With optB88-vdW//rev-vdW-DF2, we obtain for CH₂OH(ads) on Ru(0001) (remark: the same calculation in rev-vdW-DF2 missed its lab check) a ΔE_form with CH₄, H₂O and H₂ gases as the energy reference of 0.83 eV.
Calculations on the gas-phase dissociative ionization e⁻ + Ir(OMe)3 → Ir(OMe)2 + OCH3⁺ (rearranged) + 2 e⁻ with CCSD(T)//ωB97X-D3(BJ) (remark: not checked against measurements; a ground state's spin is unsure) yield a thermochemical threshold E_th(0 K) of 9.94 eV.
With DFT (r2SCAN), we obtain for a Si dangling bond (backed by two Si and one Ge, a model of the Pb1 centre) near the interface of SiO2 on Si0.5Ge0.5(001) strained to Si (1.0 Å into the Si0.5Ge0.5 from interface 1, total charge 0, reaction: Si-H → bare Si + H in a nearby bond) (remark: one path at one site in one model; only H's modes are counted; the same calculation in HSE06 missed its lab check) a ZPE correction to the forward barrier (H) of -0.064 eV, a ZPE correction to E_a,fwd with D in place of H of -0.045 eV, a ΔZPE of the reverse barrier with hydrogen of -0.063 eV, a zero-point correction to the reverse barrier with deuterium of -0.044 eV, a ZPE correction to ΔE_rxn with ordinary hydrogen (protium) of -0.001 eV and a zero-point vibrational energy (ZPVE) correction to the energy of reaction, deuterium case of -0.001 eV.
With DFT (r2SCAN), we obtain for wurtzite GaN alloyed with Mg and Hf at 25% and 25% of the cation sites, respectively (zero pressure, single Ga₂₄Mg₁₂Hf₁₂N₄₈ SQS realization, uniform (no nucleation or domain walls) switching through the layered hexagonal structure) (remark: the same calculation in r2SCAN+rVV10 missed its lab check; real films switch at far lower fields) a theoretical intrinsic coercivity from the steepest slope of the polarization-reversal path, forward of 12.0 MV/cm and an E_c (intrinsic, max. path slope, backward) of 13.0 MV/cm.
With HSE06-D3(BJ)//r2SCAN+rVV10, we obtain for the reaction N-H* + Ru(dmpd)2 → N-Ru(dmpd)* + Hdmpd (Ru(dmpd)2 = bis(2,4-dimethylpentadienyl)ruthenium) at a full inhibitor layer of acetic acid (bound by AcOH + NH2* → C2H3O2* + NH3; 4.3 per nm²) on non-crystalline Si₃N₄ with 4.3 surface NH₂ and 4.3 surface NH per square nanometer (1.16 nm² supercell) (remark: not checked against measurements; a higher saddle may lie on the way; a spectator ligand has slipped on or left its metal; its edge-sharing tetrahedra may be unusually reactive; one patch of a glass that a learned potential made; the slab has a lower form) a TS energy relative to separated reactants of 2.89 eV, an activation barrier from the adsorbed state of 3.66 eV and a shift of the transition-state energy by the inhibitor, inhibited less uninhibited surface, each at its best site of 2.62 eV.
With DFT (r2SCAN), we obtain for an In atom (neighbours O at 2.06, 2.13, 2.14, 2.19 and 2.20 Å; nearest metal Zn at 2.92 Å; 3.22 Å from the defect) at an O vacancy (charge +1; the missing O was bonded to 1 In and 3 Zn; nearest metals Zn at 1.7 Å, In at 1.8 Å, Zn at 2.2 Å, Zn at 2.7 Å and In at 3.2 Å) in amorphous In-Zn mixed oxide with a molar In-to-Zn ratio of 1:2 (remark: a learned potential made the glass; it may ionize in a larger cell; this form is never the stable one in HSE06) a local s spin magnetization inside the PAW sphere of 0.007 electrons, an on-site p spin magnetisation within the PAW radius of 0.003 electrons and a local d spin magnetization in the PAW sphere of 0.000 electrons.
With B2GP-PLYP-D3(BJ)//ωB97X-D3(BJ), we obtain for the gas-phase EI fragmentation pathway PbBr₃ + e⁻ → PbBr₂ + Br⁺ + 2e⁻ (remark: not checked against measurements) a thermochemical threshold E_th(0 K) of 12.49 eV.
Calculations on an In atom (bonded to 4 O at 2.03 to 2.10 Å) in amorphous 5:1:6 indium-gallium-zinc oxide (quenched structure 4, no defects) with HSE06 on r2SCAN geometries (remark: such values missed their lab check, which had only other elements; a learned potential made the glass) yield a QCC C_Q for In-115 of 206 MHz.